Within r2SCAN+rVV10, C18H10Cl8CuF4N2S2 (P-1, no. 2) is found to have a m*_h (9° off [1−10]) of 7.8 m_0, a m*_h (15° off [110]) of 10 m_0 and a hole band mass in a direction inclined at 12° to [001] of 39 m_0.
Within r2SCAN+rVV10, LaCeH2I4 (P-6m2) is found to have an effective hole mass parallel to the ab plane of 11 m_0.
LiTl2SbS4 (I-4, no. 82) was studied in r2SCAN+rVV10, where its effective hole mass parallel to the ab plane equals 0.73 m_0 and its hole effective mass along [001] equals 0.85 m_0.
Sr2YbOsO6 (P21/c, no. 14) was studied in r²SCAN, where its effective hole mass parallel to b equals 2.1 m_0 and its effective mass of holes in the a direction equals 3.0 m_0.
Within r2SCAN+rVV10, Li3YSc2Te6 (C2/m, no. 12) is found to have an effective mass of holes in the a direction of 0.33 m_0, an effective hole mass parallel to b of 0.33 m_0 and an out-of-plane hole effective mass (⊥ ab) of 1.8 m_0.
Within r2SCAN+rVV10, K4SeS (R-3m, no. 166) is found to have an effective hole mass parallel to the ab plane of 9.2 m_0.
Within r2SCAN+rVV10, C18H18O4S2 (C2) is found to have an effective hole mass parallel to b of 4.5 m_0, a hole effective mass at 10° from the a* axis of 7.0 m_0 and a hole band mass in a direction inclined at 10° to [001] of 28 m_0.
Within r2SCAN+rVV10, Cs2CuI2Cl4 (I4/mmm, no. 139) is found to have an effective hole mass parallel to the ab plane of 0.94 m_0.
CoCr3P6Te2O24 (P1, no. 1) was studied in r2SCAN+U, where its m*_h (5° off [10−1]) equals 14 m_0.
wurtzite gallium arsenide (P63mc, no. 186) was studied in r²SCAN, where its effective hole mass parallel to the ab plane equals 0.47 m_0 and its hole effective mass along [001] equals 0.80 m_0. Measurements on GaAs (F-43m) find a hole mass of 0.48 m_e (density-of-states). Measurements on GaAs (zincblende, F-43m) find a hole mass of 0.45 m_e.
Within r²SCAN, NaY2TaO6 (R3, no. 146) is found to have an effective hole mass parallel to the ab plane of 11 m_0 and a hole effective mass along [001] of 18 m_0.
NaMnCrCl6 (P-31c) was studied in r2SCAN+U, where its effective hole mass parallel to the ab plane equals 6.9 m_0 and its hole effective mass along [001] equals 10 m_0.
Within r2SCAN+rVV10, KAuUTe3 (Cmcm, no. 63) is found to have a hole effective mass along [001] of 2.0 m_0 and an effective mass of holes in the a direction of 5.2 m_0.
C11H8Br3HgN3O (C2/m, no. 12) was studied in r2SCAN+rVV10, where its effective hole mass parallel to b equals 2.1 m_0.
Within r2SCAN+U, FrCrF6 (C2/m) is found to have a hole effective mass along [001] of 8.2 m_0.
Within r²SCAN, CaAlO(BO3) (Ccc2, no. 37) is found to have a hole effective mass along [001] of 6.4 m_0.